First-principles data

[HSE06] alpha-Al₂O₃, iron interstitial, charge +1, spin 3/2, about Ci symmetry, nucleus: Fe with 6 O at 2.06 to 2.08 Å and 2 Al at 2.19 Å, part of the defect and with the most spin (remark: transition-metal guests' couplings missed their lab check; the orbital term is left out, and may be large): principal value of A(⁵⁷Fe) closest to zero = -11.9 MHz, principal component of the ⁵⁷Fe hyperfine tensor (second largest in magnitude) = -22.0 MHz, largest-magnitude principal value of the ⁵⁷Fe hyperfine tensor = -33.3 MHz, core-polarization contribution to the ⁵⁷Fe isotropic hyperfine coupling constant = -29.4 MHz
[r²SCAN+rVV10] bare C54-TiSi2(001), reaction HfCl4 → HfCl3* + Cl* at a full inhibitor layer of butylphosphonic acid (bound by BuPO3H2 → PC4H10O3* + H*; 3.8 per nm²), less one molecule per cell,, 1.57 nm² cell (remark: an unconfirmed saddle; other bonds change too; the slab has a lower form): length of the reacting Hf–Cl bond in the transition-state structure = 3.27 Å, length of the reacting Hf–Ti bond in the transition-state structure = 3.45 Å, length of the reacting Cl–Ti bond in the transition-state structure = 2.34 Å
[ωB97M-V//ωB97X-D3(BJ)] gas-phase dissociative ionization e⁻ + Al(EtCp)Me → Al(EtCp) + CH3⁺ + 2 e⁻ (remark: not checked against measurements): thermodynamic energy threshold E_thr at 0 K = 10.69 eV
[transition-state theory on ωB97M-V//r²SCAN+rVV10] OH-terminated amorphous HfO₂ (6.7 OH nm⁻²), reaction O-H* + Hf(MeCp)2Me2 → O-Hf(MeCp)2Me* + CH4 (Hf(MeCp)2Me2 = dimethylbis(methylcyclopentadienyl)hafnium) at a full inhibitor layer of aniline (bound by aniline + OH* → C6H6N* + H2O; 4.2 per nm²), less one molecule per cell,, 1.19 nm² cell, gas at 10 Pa (remark: not checked against measurements; a surface atom is drawn up, over an unknown barrier; an unconfirmed saddle; one patch of a glass that a learned potential made; with estimated vibrations): log10 of net reaction events per site per second at 150 °C, disregarding competing reactions = -18.4, log10 of net reaction events per site per second at 250 °C, disregarding competing reactions = -15.5, log10 of net reaction events per site per second at 350 °C, disregarding competing reactions = -13.5
[ωB97M-V//r²SCAN+rVV10] H-passivated Si(001)-(2×1) with rebonded SB step edges, reaction SiHSiH3(g) + H* → SiH2(SiH3)* (insertion in a surface bond) at a surface Si atom that is rebonded to a step, 4.73 nm² cell (remark: not checked against measurements; a structure isn't fully relaxed): product energy referenced to the separated reactants = -2.83 eV
[rev-vdW-DF2] CoH(PF3) adsorbed on Co(0001) (remark: a ligand is bound by another atom than usual; some starts fell apart, so it may be short-lived): shortest Co-Co bond length at the adsorbate/surface interface = 2.20 Å, closest P(ads)–Co(surf) contact = 2.04 Å, closest H(ads)–Co(surf) contact = 1.77 Å, largest F-P bond length inside the adsorbate = 1.70 Å, Co–F bond length in the adsorbate = 2.14 Å, Co–H bond length in the adsorbate = 1.75 Å
[a collision-limit estimate on ωB97M(2)//PBE0-D3(BJ)] the gas-phase reaction InH2(OSiMe3) → InH2 + OSiMe3 (remark: not checked against measurements): upper-bound log10 k(p→∞) at 200 °C, with k in s⁻¹ = -27.0, upper-bound log10 k(p→∞) at 300 °C, with k in s⁻¹ = -19.1, upper-bound log10 k(p→∞) at 400 °C, with k in s⁻¹ = -13.5
[HSE06] monoclinic ZnGaInO₄ in P2/m, monoclinic, zinc antisite on the gallium site adjacent to the hydrogen interstitial, Ga and Zn ordered in rows, charge +1, spin 1/2, about C1 symmetry, nucleus: O with 2 Ga at 1.90 to 2.14 Å and 2 Zn at 1.98 to 2.02 Å, 2.62 Å from the atom with the most spin: principal component of A(¹⁷O) with the smallest absolute value = 0.94 MHz, intermediate-magnitude principal value of the ¹⁷O hyperfine tensor = 1.02 MHz, principal component of A(¹⁷O) with the largest absolute value = -38.8 MHz, core-polarization contribution to the ¹⁷O isotropic hyperfine coupling constant = 11.1 MHz
[r²SCAN-D4//rev-vdW-DF2] solid C2H10BN (SMILES [BH3-][NH+](C)C), molecular crystal, space group P21/c, 4 formula units per primitive cell (remark: the same calculation in rev-vdW-DF2 missed its lab check on differences between like compounds; melting and decomposition are ignored): log10 of the vapor pressure in Pa at 25 °C = 1.4, log10 of the vapor pressure in Pa at 75 °C = 3.2, log10 of the vapor pressure in Pa at 125 °C = 4.5, solid–vapour equilibrium temperature at 1 Torr = 318 K
[r²SCAN+rVV10] In(acac)3 adsorbed on hydroxylated β-Ga2O3(010), with 5.8 terminal OH and 5.8 bridging OH per nm², coverage 0.49 per nm², intact (remark: partly dissociated, with a bond stretched by over 18%): shortest bond length between an O atom of the adsorbate and an Ga atom of the surface = 2.16 Å, shortest bond length between an In atom of the adsorbate and an O atom of the surface = 2.11 Å, closest H···O hydrogen-bonding contact, surface O-H as donor = 1.82 Å, largest change in In-O bond length on adsorption = 1.313 Å, largest change in C-O bond length on adsorption = 0.034 Å, largest adsorption-induced change in C-C bond length = -0.028 Å
[PBE0-D3(BJ)//ωB97X-D3(BJ)] the gas-phase dissociative ionization e⁻ + Hf(OMe)4(PH3) → Hf(OMe)4⁺ + PH3 + 2 e⁻ (remark: not checked against measurements): thermodynamic energy threshold E_thr at 0 K = 9.05 eV
[PBEsol ΔSCF on r²SCAN+rVV10 geometries] hydroxylated wurtzite ZnO(0001) (5.6 bridging OH/nm²), F atom (in F5W; bonded to W; one of 4 alike) of the adsorbed product of the step O-H* + WF6 → O-WF5* + HF, coverage 0.92 per nm² (remark: its lab check passed, but had no case like this; the slab has an unscreened polarization field; the slab's own field lowers the top's lines by roughly 0.2 eV against the substrate's; the product may have lower forms; less sure, as electrons probably drifted into a level that the hole pulls down): F 1s core-level binding energy (CLBE, from the surface's pre-adsorption vacuum level, aligned to one measured peak) = 687.31 eV